Calculated properties

[r²SCAN] Ni in fcc Ag: grain-boundary diffusion, Σ9 (221)[1-10] symmetric tilt (remark: this method missed its lab check): energy of the substitutional Ni above the most stable state of Ni there = 0.00 eV, energy of the Ni interstitial or interstitialcy above the most stable state of Ni there = 0.18 eV
[GGA-PBEsol] bulk diffusion of nickel in bcc tungsten (remark: the same calculation in r2SCAN missed its lab check): energy of the substitutional Ni above the most stable state of Ni there = 0.00 eV, energy of the pair of substitutional Ni and a vacancy on W sites above the most stable state of Ni there = 3.19 eV, energy of the Ni interstitial or interstitialcy above the most stable state of Ni there = 5.69 eV
[r²SCAN] nickel diffusion in bulk face-centered cubic copper (remark: this method missed its lab check): energy of the substitutional Ni above the most stable state of Ni there = 0.00 eV, energy of the pair of substitutional Ni and a vacancy on Cu sites above the most stable state of Ni there = 1.14 eV